r2SCAN run on AlZn2Zr2 (space group #65) finished: volume = 17.8 Å3/atom
AMSET (on r²SCAN's bands) run on Ga4TeSe3 (space group P63mc) finished: electron drift mobility in the photodiode = 601.6 cm²/(V s), μ_p in the photodiode = 235.5 cm²/(V s)